Simulation summary

Task: estimate the HSE06 result for LaZn (Pm$\bar{3}$m) (cell parameters taken from LuZn).
Answer: near-Fermi-level density of states (DOS, window half-width ≈ 0.2 eV) 0.671 states/eV per atom and average Fermi velocity 6.261 10⁵ m/s

Q: What does r²SCAN+SOC give for β-WB (Cmcm) (-0.5% uniaxial strain along [001])?
A: The near-Fermi-level density of states (DOS, window half-width ≈ 0.2 eV) is 0.382 states/eV per atom, the average Fermi velocity is 6.694 10⁵ m/s, the strain-induced change in total energy is 0.333 meV atom⁻¹ and the uniaxial stress (tension positive) is -2.038 GPa.

Q: What does HSEsol+SOC give for Ta$_{2}$CN (P$\bar{3}$m1)?
A: The near-Fermi-level density of states (DOS, window half-width ≈ 0.2 eV) is 0.348 states/eV per atom.

Q: What does HSE06 give for C15 TaV$_{2}$?
A: The near-Fermi-level density of states (DOS, window half-width ≈ 0.2 eV) is 1.208 states/eV per atom.

Q: What does OFR2 give for RuNi$_{7}$ (Fm$\bar{3}$m)?
A: The near-Fermi-level density of states (DOS, window half-width ≈ 0.2 eV) is 1.588 states/eV per atom, the degree of spin polarisation around E$_{F}$ is -47.59 % and the highest spin moment of any atom is 0.860 μ_B.

Q: What does r²SCAN give for TaPt$_{3}$ (Pm$\bar{3}$m)?
A: The near-Fermi-level density of states (DOS, window half-width ≈ 0.2 eV) is 1.212 states/eV per atom and the average Fermi velocity is 2.605 10⁵ m/s.

Q: What does PBEsol+SOC give for Pt$_{2}$CuAs (Fm$\bar{3}$m)?
A: The near-Fermi-level density of states (DOS, window half-width ≈ 0.2 eV) is 0.674 states/eV per atom and the average Fermi velocity is 4.357 10⁵ m/s.

Q: What does r²SCAN give for VNb2Mo5 (I4/mmm)?
A: The near-Fermi-level density of states (DOS, window half-width ≈ 0.2 eV) is 0.500 states/eV per atom.

Task: estimate the rev-vdW-DF2 result for MoIr (Cmmm).
Answer: near-Fermi-level density of states (DOS, window half-width ≈ 0.2 eV) 0.859 states/eV per atom and average Fermi velocity 3.800 10⁵ m/s

Task: estimate the WC result for TaZr$_{2}$ (Cmmm) (cell parameters taken from TaNb$_{2}$).
Answer: near-Fermi-level density of states (DOS, window half-width ≈ 0.2 eV) 1.499 states/eV per atom

Q: What does HSE06 give for ordered YTe$_{0.5}$Se$_{0.5}$ (R3m) (+0.75% axial strain in the [11$\bar{2}$0] direction)?
A: The near-Fermi-level density of states (DOS, window half-width ≈ 0.2 eV) is 0.105 states/eV per atom, the strain-induced change in total energy is 0.409 meV atom⁻¹ and the uniaxial stress (tension positive) is 0.662 GPa.

Q: What does LDA give for SnPb$_{3}$C$_{2}$Ge$_{2}$ (Pmm2) (ε$_{biax}$ = -0.8% in the (001) plane)?
A: The near-Fermi-level density of states (DOS, window half-width ≈ 0.2 eV) is 0.262 states/eV per atom.

Task: estimate the r²SCAN+rVV10 result for MnRuNiAl (F-43m) (+0.75% uniaxial strain along [001]).
Answer: near-Fermi-level density of states (DOS, window half-width ≈ 0.2 eV) 0.403 states/eV per atom, average Fermi velocity 1.887 10⁵ m/s, degree of spin polarisation around E$_{F}$ 78.25 %, highest spin moment of any atom 3.467 μ_B, strain-induced change in total energy 0.439 meV atom⁻¹ and uniaxial stress (tension positive) 1.446 GPa

Q: What does WC give for AuMgCuZn (F$\bar{4}$3m) (cell parameters taken from AuAgCuZn)?
A: The near-Fermi-level density of states (DOS, window half-width ≈ 0.2 eV) is 0.258 states/eV per atom and the average Fermi velocity is 12.70 10⁵ m/s.

Task: estimate the r²SCAN result for MgAl3 (Pm-3m).
Answer: near-Fermi-level density of states (DOS, window half-width ≈ 0.2 eV) 0.313 states/eV per atom, intraband plasma frequency ω$_{p}$ (isotropic average) 9.665 eV and ρ × λ (directional average) 7.327 10⁻¹⁶ Ω m²

Task: estimate the HSE06 result for LaRhGa$_{3}$ (I4mm) (cell parameters taken from LaRhSi$_{3}$).
Answer: near-Fermi-level density of states (DOS, window half-width ≈ 0.2 eV) 0.458 states/eV per atom

Task: estimate the revTPSS result for Mg$_{4}$Rh$_{3}$Ir (R$\bar{3}$m).
Answer: near-Fermi-level density of states (DOS, window half-width ≈ 0.2 eV) 0.683 states/eV per atom

Task: estimate the r²SCAN result for Eu$_{2}$PdCuP$_{2}$ (P$\bar{6}$m2) (cell parameters taken from Ca$_{2}$PdCuP$_{2}$).
Answer: near-Fermi-level density of states (DOS, window half-width ≈ 0.2 eV) 1.729 states/eV per atom, degree of spin polarisation around E$_{F}$ 94.09 % and highest spin moment of any atom 6.756 μ_B

Q: What does r²SCAN give for MgAgCuIn (F$\bar{4}$3m)?
A: The near-Fermi-level density of states (DOS, window half-width ≈ 0.2 eV) is 0.197 states/eV per atom, the average Fermi velocity is 14.23 10⁵ m/s, the intraband plasma frequency ω$_{p}$ (isotropic average) is 7.696 eV and the ρ × λ (directional average) is 11.67 10⁻¹⁶ Ω m².

Task: estimate the HISS result for hexagonal Pt$_{2}$Si.
Answer: near-Fermi-level density of states (DOS, window half-width ≈ 0.2 eV) 0.148 states/eV per atom

Task: estimate the HSE06 result for Ag$_{4}$CaSb$_{2}$ (R$\bar{3}$m).
Answer: near-Fermi-level density of states (DOS, window half-width ≈ 0.2 eV) 0.120 states/eV per atom

Task: estimate the HSE06 result for Pd5Ag3 (Cmmm) (+1.6% uniaxial strain along [010]).
Answer: near-Fermi-level density of states (DOS, window half-width ≈ 0.2 eV) 0.463 states/eV per atom, strain-induced change in total energy 1.014 meV atom⁻¹ and uniaxial stress (tension positive) 1.436 GPa

Q: What does GGA-PBEsol give for LaNiSn$_{2}$Ge (I4mm)?
A: The near-Fermi-level density of states (DOS, window half-width ≈ 0.2 eV) is 0.319 states/eV per atom, the Hill shear modulus is 36.71 GPa, the isotropic Young's modulus in the Voigt–Reuss–Hill (VRH) scheme is 96.41 GPa, the single-crystal elastic constant C11 is 132.2 GPa, the single-crystal elastic constant C12 is 60.80 GPa and the single-crystal elastic constant C13 is 63.19 GPa.

Q: What does WC give for CuPbBi (F$\bar{4}$3m) (external pressure of 3 GPa)?
A: The near-Fermi-level density of states (DOS, window half-width ≈ 0.2 eV) is 0.336 states/eV per atom and the average Fermi velocity is 6.055 10⁵ m/s.

Task: estimate the r²SCAN+SOC result for Mg$_{2}$Li (C2/c).
Answer: near-Fermi-level density of states (DOS, window half-width ≈ 0.2 eV) 0.408 states/eV per atom

Q: What does r²SCAN give for YNiAg (Cmcm) (on the lattice of YPtAg)?
A: The near-Fermi-level density of states (DOS, window half-width ≈ 0.2 eV) is 0.648 states/eV per atom, the intraband plasma frequency ω$_{p}$ (isotropic average) is 3.849 eV and the ρ × λ (directional average) is 16.69 10⁻¹⁶ Ω m².

Q: What does SCAN give for Sr$_{2}$ZnAgP$_{2}$ (P$\bar{6}$m2)?
A: The near-Fermi-level density of states (DOS, window half-width ≈ 0.2 eV) is 0.497 states/eV per atom.

Task: estimate the r²SCAN result for Ni$_{2}$CuIn (P4/mmm).
Answer: near-Fermi-level density of states (DOS, window half-width ≈ 0.2 eV) 0.337 states/eV per atom, average Fermi velocity 4.569 10⁵ m/s, Hill shear modulus 69.80 GPa, isotropic Young's modulus in the Voigt–Reuss–Hill (VRH) scheme 183.1 GPa, single-crystal elastic constant C11 228.8 GPa and single-crystal elastic constant C12 115.1 GPa

Q: What does HSE06 give for PtB$_{3}$ (P$\bar{6}$m2)?
A: The near-Fermi-level density of states (DOS, window half-width ≈ 0.2 eV) is 0.252 states/eV per atom and the average Fermi velocity is 6.740 10⁵ m/s.

Q: What does GGA-PBEsol give for MgLaNi$_{2}$P$_{2}$ (P$\bar{3}$m1) (ε$_{biax}$ = -1.5% in the (11$\bar{2}$0) plane)?
A: The near-Fermi-level density of states (DOS, window half-width ≈ 0.2 eV) is 0.460 states/eV per atom, the strain-induced change in total energy is 5.005 meV atom⁻¹ and the mean in-plane stress (negative in compression) is -3.638 GPa.

Task: estimate the rSCAN result for B2 VRu (-3% equibiaxial strain in (111), other strain components zero).
Answer: near-Fermi-level density of states (DOS, window half-width ≈ 0.2 eV) 1.407 states/eV per atom, average Fermi velocity 3.453 10⁵ m/s, strain-induced change in total energy 50.61 meV atom⁻¹ and mean in-plane stress (negative in compression) -21.90 GPa

Q: What does HSE06 give for W3Ru (Immm)?
A: The near-Fermi-level density of states (DOS, window half-width ≈ 0.2 eV) is 0.629 states/eV per atom and the average Fermi velocity is 4.881 10⁵ m/s.